{"formula": "Ca2MnO4", "sg": "Cmce", "xc": "r²SCAN+U", "electron effective mass along c [m₀]": 0.31, "b-axis electron effective mass [m₀]": 0.31}
{"formula": "HfPd5Cu2", "sg": "I4/mmm", "xc": "r²SCAN", "imaginary part of the dielectric constant due to interband transitions at 0.5 eV": 19, "imaginary part of the dielectric constant due to interband transitions at 0.75 eV": 35, "imaginary part of the dielectric constant due to interband transitions at 1 eV": 61, "imaginary part of the dielectric constant due to interband transitions at 1.25 eV": 52, "imaginary part of the dielectric constant due to interband transitions at 1.5 eV": 33, "imaginary part of the dielectric constant due to interband transitions at 2 eV": 29}
{"formula": "Cs2CoFeS4", "sg": "Fddd", "xc": "r²SCAN+rVV10", "mean atoms-in-molecules (AIM) charge on Cs [e]": 0.83, "mean atoms-in-molecules (AIM) charge on Co [e]": 0.87, "mean atoms-in-molecules (AIM) charge on Fe [e]": 1.11, "mean atoms-in-molecules (AIM) charge on S [e]": -0.91}
{"formula": "SrSI", "sg": "C2/m", "xc": "r²SCAN+rVV10 shifted to the HSE06 gap", "direct absorption onset at α = 1 μm⁻¹ [eV]": 3.79, "calculated optical absorption onset relative to E_g [eV]": 0.10, "direct absorption onset at α = 10 μm⁻¹ [eV]": 4.25, "optical absorption coefficient for vertical transitions at a wavelength of 589 nm [per μm]": 0.00, "η_max of an ideal 0.5 μm thick solar cell (direct transitions only) [%]": 0.3}
{"formula": "Zr2Rh2Au", "sg": "P4/mbm", "xc": "r²SCAN", "mean atoms-in-molecules (AIM) charge on Zr [e]": 1.70, "mean atoms-in-molecules (AIM) charge on Rh [e]": -1.28, "mean atoms-in-molecules (AIM) charge on Au [e]": -0.84}
{"formula": "orthorhombic DyCrO3", "xc": "r²SCAN+U", "avg. Bader vol. (Dy) [Å^3]": 12.8, "avg. Bader vol. (Cr) [Å^3]": 7.4, "avg. Bader vol. (O) [Å^3]": 11.5}
{"formula": "Cs2KAuO2", "sg": "P42/mnm", "xc": "r²SCAN+rVV10", "electric field gradient (EFG) V_zz at cesium nuclei [×10²¹ V/m²]": -5.05, "(V_xx − V_yy)/V_zz at the Cs site": 0.00, "magnitude of the Cs quadrupole coupling constant [MHz]": 0.419, "Cs NQR frequency ν_NQR (highest line) [MHz]": 0.090, "electric field gradient (EFG) V_zz at potassium nuclei [×10²¹ V/m²]": -8.58, "(V_xx − V_yy)/V_zz at the K site": 0.22}
{"formula": "Hf4Al3", "sg": "P6/mmm", "xc": "r²SCAN", "avg. Bader vol. (Hf) [Å^3]": 18.9, "avg. Bader vol. (Al) [Å^3]": 19.3}
{"formula": "Na2SrHgSb2", "sg": "Pmc21", "xc": "r²SCAN+rVV10", "effective mass of electrons [m₀]": 0.07}
{"formula": "ScNi4As2", "sg": "P42/mnm", "xc": "r²SCAN", "Sc 3d projected DOS at the Fermi level (states/eV per Sc atom)": 0.63, "Ni 3d projected DOS at the Fermi level (states/eV per Ni atom)": 0.72, "As 4s projected DOS at the Fermi level (states/eV per As atom)": 0.019, "As 4p projected DOS at the Fermi level (states/eV per As atom)": 0.32}
{"formula": "Cr4Ni5Rh4", "sg": "I4/m", "xc": "r²SCAN", "Ni–Ni nearest-neighbor distance [Å]": 2.48, "d_NN(Cr–Rh) [Å]": 2.52}
{"formula": "Ni25Ge9", "sg": "P-3", "xc": "r²SCAN", "E_f [eV/atom]": -0.2}
{"formula": "C2H6ClNO4S2", "sg": "P21/c", "xc": "r²SCAN+rVV10", "effective mass of electrons [m₀]": 2.20}
{"formula": "In5Te3", "sg": "Cmcm", "xc": "r²SCAN+rVV10", "(ρλ)_max (worst transport axis) [×10⁻¹⁶ Ω m²]": 54.6}
{"formula": "Mg6PtSn2", "sg": "Immm", "xc": "r²SCAN", "bulk elastic modulus [GPa]": 51}
{"formula": "Zn3Ni5Fe16O32", "sg": "P1", "xc": "r²SCAN+U", "volume magnetization μ_0M [T]": 0.79}
{"formula": "Y2ScZn3", "sg": "P4/mmm", "xc": "r²SCAN", "G [GPa]": 40.7, "Young's modulus E [GPa]": 103, "lateral contraction ratio ν": 0.26, "crystallographic density D_x [g/cm3]": 5.47, "incompressibility K [GPa]": 70.6, "universal anisotropic index": 0.75}
{"formula": "Sr2CoInO5", "sg": "Cmc21", "xc": "r²SCAN+U", "m_h* along b [m₀]": 2.6, "a-axis hole mass m_h,a [m₀]": 22, "hole effective mass along the c axis [m₀]": 26}
{"formula": "NaCoZnH6", "sg": "P312", "xc": "r²SCAN", "electron effective mass for density of states calculations [m₀]": 1.5, "effective density of states for electrons at T = 300 K [cm⁻³]": 4.7e+19, "energy separation between the two lowest conduction bands [eV]": 1.37, "hole effective mass [m₀]": 3.5, "effective hole mass for density of states calculations [m₀]": 4.8, "effective density of states for holes at T = 300 K [cm⁻³]": 2.7e+20}
{"formula": "SmCrB4", "sg": "Pbam", "xc": "r²SCAN", "elastic stiffness constant C44 [GPa]": 209, "elastic stiffness constant C55 [GPa]": 207, "elastic stiffness constant C66 [GPa]": 212}
{"formula": "Li2ScNpF8", "sg": "C2", "xc": "r²SCAN shifted to the HSE06 gap", "RI at 589 nm (vibration direction 19° from a)": 1.55, "refractive index at 589 nm at 63° to the c axis": 1.57, "refractive index at 589 nm for light polarized along b": 1.58}
{"formula": "Sr2Pd3InGe4", "sg": "P-4m2", "xc": "r²SCAN", "remark": "metallic, and in good metals electrons carry most of the heat", "bulk-to-shear modulus ratio": 2.68, "longitudinal sound velocity v_L [km/s]": 4.17, "transverse elastic wave velocity v_t [km/s]": 2.08, "average sound speed v_avg [km/s]": 2.34, "Θ_D [K]": 253, "κ_L,min [W m-1 K-1]": 0.62}
{"formula": "Mg(BF4)F", "sg": "C2/c", "xc": "r²SCAN", "bulk-to-shear modulus ratio": 1.35, "longitudinal sound velocity v_L [km/s]": 5.00, "transverse elastic wave velocity v_t [km/s]": 3.05, "average sound speed v_avg [km/s]": 3.37, "Θ_D [K]": 443, "κ_L,min [W m-1 K-1]": 1.2}
{"formula": "RbBiCr4O14", "sg": "P21/c", "xc": "r²SCAN", "energy above the hull (EAH) [meV atom⁻¹]": 1, "cohesive energy (E_coh) [eV/atom]": 4.63, "crystallographic density D_x [g/cm3]": 3.84, "formation energy per atom including spin-orbit coupling [eV/atom]": -1.758}
{"formula": "Li2CuO2F", "sg": "C2/m", "xc": "r²SCAN", "VB1–VB2 splitting [eV]": 0.00}
{"formula": "C12H18", "sg": "P-1", "xc": "r²SCAN+rVV10", "avg. Bader vol. (C) [Å^3]": 9.4, "avg. Bader vol. (H) [Å^3]": 6.3}
{"formula": "CsReO2F4", "sg": "P-421m", "xc": "r²SCAN+rVV10", "per-atom electron population of the occupied Cs(5p) states": 6.0, "centre of gravity of the occupied Cs 5p states with respect to the top of the valence band [eV]": -4.30, "per-atom electron population of the occupied Re(5d) states": 3.7, "centre of gravity of the occupied Re 5d states with respect to the top of the valence band [eV]": -4.48, "per-atom electron population of the occupied O(2p) states": 4.5, "centre of gravity of the occupied O 2p states with respect to the top of the valence band [eV]": -1.76}
{"formula": "Cs2Ni2PtSe4", "sg": "Fmmm", "xc": "HSE06", "calculated direct band gap [eV]": 2.08, "calculated SOC-corrected band gap [eV]": 1.90, "calculated smallest direct gap including spin–orbit coupling (SOC) [eV]": 2.00}
{"formula": "RbCe(SO4)2·H2O", "sg": "P21/c", "xc": "r²SCAN+U", "∂E_g/∂p [meV/GPa]": -3.4, "calculated volume deformation potential of the band gap a_V [eV]": 0.10, "calculated direct band gap deformation potential ∂E_g,dir/∂ln V [eV]": 0.09, "volume dependence of the magnetic moment, ∂ln m/∂ln V": 0.02, "incompressibility K [GPa]": 28.9}
{"formula": "AuAlBi", "sg": "P4/nmm", "xc": "r²SCAN", "E_f [eV/atom]": -0.1}
{"formula": "InGa2Te3", "sg": "C2/m", "xc": "r²SCAN+rVV10 shifted to the HSE06 gap", "calculated optical absorption onset relative to E_g [eV]": 0.13, "direct absorption onset at α = 10 μm⁻¹ [eV]": 2.47, "optical absorption coefficient for vertical transitions at a wavelength of 589 nm [per μm]": 4.5, "η_max of an ideal 0.5 μm thick solar cell (direct transitions only) [%]": 26.1}
{"formula": "Tl2ZnSnF6", "sg": "R-3", "xc": "r²SCAN", "electric field gradient (EFG) V_zz at tin nuclei [×10²¹ V/m²]": 2.25, "(V_xx − V_yy)/V_zz at the Sn site": 0.00, "electric field gradient (EFG) V_zz at fluorine nuclei [×10²¹ V/m²]": 6.29, "(V_xx − V_yy)/V_zz at the F site": 0.05}